Task: estimate the CHGNet 0.3.0 (machine-learned potential) result for RhPt (P4/mmm) (+0.8% biaxial strain in the (110) plane).
Answer: strain energy Es 0.853 meV/atom and average of the two in-plane principal stresses (tension taken as positive) 1.177 GPa

Task: estimate the PET-OMat-S (machine-learned potential) result for Ge₂NiRu (P2₁, No. 4) ((010)-plane biaxial strain: -0.8%).
Answer: strain energy Es 1.069 meV/atom and average of the two in-plane principal stresses (tension taken as positive) -1.527 GPa

Task: estimate the PET-OMat-S (machine-learned potential) result for Al₄C₅HfZr (R3m, No. 160) (+1.5% (0001) biaxial strain, out-of-plane dimension fixed).
Answer: strain energy Es 7.912 meV/atom and average of the two in-plane principal stresses (tension taken as positive) 6.763 GPa

Q: What does DFT (PBE) give for GeSi2N4 (Imma) (+0.8% biaxial strain in the (001) plane)?
A: The strain energy Es is 1.778 meV/atom and the average of the two in-plane principal stresses (tension taken as positive) is 3.880 GPa.

Task: estimate the DFT (PBEsol) result for O₈SiTi₃ (C2/m, No. 12) (+2% (001) biaxial strain, out-of-plane dimension fixed) (remark: doubtful).
Answer: strain energy Es 12.73 meV/atom

Q: What does PET-OMat-S (machine-learned potential) give for tetragonal N₃Nb₄ ((001)-plane biaxial strain: -1.2%)?
A: The strain energy Es is 7.254 meV/atom and the average of the two in-plane principal stresses (tension taken as positive) is -8.168 GPa.

Task: estimate the PET-OMat-S (machine-learned potential) result for ordered Hf₀.₂₅Ti₀.₇₅O₂ (C2/m, No. 12) (+1.6% uniaxial deformation along [001], cell otherwise fixed).
Answer: strain energy Es 2.323 meV/atom and applied uniaxial stress (σ > 0 for tension) 4.143 GPa

Q: What does GFN1-xTB (tight binding) give for CN₅Ti₆ (C2/m, No. 12) ((100)-plane biaxial strain: +1.5%)?
A: The strain energy Es is 5.552 meV/atom and the average of the two in-plane principal stresses (tension taken as positive) is 5.909 GPa.

Q: What does MACE-MPA-0 (machine-learned potential) give for Co₃Mn₃S₈ (R-3m, No. 166) ((0001)-plane biaxial strain: +1.2%)?
A: The strain energy Es is 2.052 meV/atom and the average of the two in-plane principal stresses (tension taken as positive) is 1.764 GPa.

Q: What does DFT (PBEsol) give for zinc-blende SiGe (F-43m) (-1% biaxial strain in the (001) plane)?
A: The strain energy Es is 2.068 meV/atom and the average of the two in-plane principal stresses (tension taken as positive) is -1.532 GPa.

Task: estimate the DFT (PBEsol) result for In₂O₅P (P-1, No. 2) (-1.5% (001) biaxial strain, out-of-plane dimension fixed).
Answer: strain energy Es 5.187 meV/atom and average of the two in-plane principal stresses (tension taken as positive) -4.032 GPa

Q: What does DFT (PBEsol) give for CdMg₂O₆Zn₃ (Pmmm, No. 47) (+1.6% (001) biaxial strain, out-of-plane dimension fixed)?
A: The strain energy Es is 5.830 meV/atom and the average of the two in-plane principal stresses (tension taken as positive) is 5.818 GPa.